Computed values

[DFT (r2SCAN)] CoCu3Ni [R3m, rhombohedral]: ρ = 9.19 g/cm³, energy above the convex hull of competing phases = 53 meV/atom, cohesive energy = 4.17 eV atom⁻¹, N(EF) = 0.55 per eV per atom
[DFT (PBEsol)] FeNiPbSbTi2 [R3m, rhombohedral]: ρ = 8.64 g/cm³, N(EF) = 0.94 per eV per atom
[DFT (r2SCAN)] CaGa5Si3 [Pm, monoclinic]: ρ = 4.33 g/cm³, energy above the convex hull of competing phases = 132 meV/atom, cohesive energy = 3.47 eV atom⁻¹, N(EF) = 0.09 per eV per atom
[r²SCAN+rVV10] Ca11Sb10 [I4/mmm, tetragonal], spin-paired calculation: ρ = 4.47 g/cm³, cohesive energy = 3.62 eV atom⁻¹, N(EF) = 0.247 per eV per atom
[r²SCAN+U] Cu5Sc6VO13 [Pmm2]: ρ = 4.49 g/cm³, energy above the convex hull of competing phases = 47 meV/atom, N(EF) = 0.02 per eV per atom
[r²SCAN+rVV10] AsNbS5 [C2/c, monoclinic]: ρ = 3.16 g/cm³, energy above the convex hull of competing phases = 93 meV/atom, cohesive energy = 4.13 eV atom⁻¹
[DFT (r2SCAN)] AlCu3O6 [Pmmn, orthorhombic]: ρ = 5.36 g/cm³, energy above the convex hull of competing phases = 63 meV/atom, cohesive energy = 4.47 eV atom⁻¹, N(EF) = 0.17 per eV per atom
[DFT (r2SCAN)] CoCrP3PdSr [P21/m, monoclinic]: ρ = 5.71 g/cm³, energy above the convex hull of competing phases = 155 meV/atom, cohesive energy = 4.11 eV atom⁻¹, N(EF) = 0.41 per eV per atom